First-principles data

- Pd2Pt6Si (space group #71): SOGGA (remark: doubtful: the cell and its end members may not have kept one structure) Pd8Si–Pt8Si mixing energy (I4/mmm endmembers as reference) 1.840 meV/atom